Calculated properties

LDA run on Sc2Ni9Ga (P4/mmm), under biaxial strain of +1.2% in the (001) plane (remark: doubtful) finished: energy relative to the unstrained structure = 1.972 meV atom⁻¹, mean in-plane stress σ∥ (positive = tensile) = 2.114 GPa
MACE-MPA-0+D3(BJ) (machine-learned potential) run on 2H-WS2 (P6_3/mmc), [1-100], [0001] shear strain component = +1.2% finished: energy relative to the unstrained structure = 0.121 meV atom⁻¹, τ_shear = 0.188 GPa
MACE-MPA-0 (machine-learned potential) run on Ag2CoSnS4 (I-4), under biaxial strain of +0.5% in the (001) plane finished: energy relative to the unstrained structure = 0.154 meV atom⁻¹, mean in-plane stress σ∥ (positive = tensile) = 0.213 GPa
PET-MAD-S 1.6 (machine-learned potential) run on Sr2CdGeN (P2_1/m), (001) biaxial strain, ε∥ = -3%, ε⊥ = 0 finished: energy relative to the unstrained structure = 17.76 meV atom⁻¹, mean in-plane stress σ∥ (positive = tensile) = -4.110 GPa
PET-MAD-S 1.6 (machine-learned potential) run on HfTiGe (P-62m), +2% [11-20] uniaxial strain, lateral dimensions fixed finished: energy relative to the unstrained structure = 4.600 meV atom⁻¹, uniaxial stress σ (positive in tension) = 4.078 GPa
r2SCAN run on MoCo5 (Cmmm), +3% biaxial strain in the (100) plane, other dimensions held (remark: doubtful) finished: energy relative to the unstrained structure = 20.72 meV atom⁻¹
r2SCAN run on RbKSrCr2O8 (R3m), under biaxial strain of +4.5% in the (0001) plane finished: energy relative to the unstrained structure = 14.03 meV atom⁻¹, mean in-plane stress σ∥ (positive = tensile) = 3.012 GPa
r2SCAN+D3(BJ) run on ZrTe5 (Cmcm), -2% biaxial strain in the (001) plane finished: energy relative to the unstrained structure = 5.093 meV atom⁻¹, mean in-plane stress σ∥ (positive = tensile) = -1.158 GPa